{"formula": "B4 magnesium sulfide", "xc": "r²SCAN, for one domain at 0 K", "magnitude of the longitudinal piezoelectric coefficient d33 along c [pC/N]": 12.4}
{"formula": "BiGaO3", "sg": "R3c, no. 161", "xc": "r²SCAN, for one domain at 0 K", "magnitude of the longitudinal piezoelectric coefficient d33 along c [pC/N]": 16.7}
{"formula": "BaH2TeO2F4", "sg": "Pmn2_1, no. 31", "xc": "r²SCAN, for one domain at 0 K", "magnitude of the longitudinal piezoelectric coefficient d33 along c [pC/N]": 3.6}
{"formula": "Ga2Se2S", "sg": "Imm2, no. 44", "xc": "r²SCAN+rVV10, for one domain at 0 K", "magnitude of the longitudinal piezoelectric coefficient d33 along c [pC/N]": 0.2}